When the (010) face of monoclinic GeSi$_5$ [P2$_1$/m] (7.7 Å film, hydrogen-capped) is calculated with BEEF-vdW, the E$_{vac}$ − E$_{CBM}$ is 3.64 eV. We ran r2SCAN+rVV10 on the (101) face of tetragonal Ta$_5$Fe [P4/mmm] (12.1 Å film) (remark: doubtful: it includes the strain energy of another functional's geometry) and found that its γ$_{surf}$ is 3.22 J/m^2.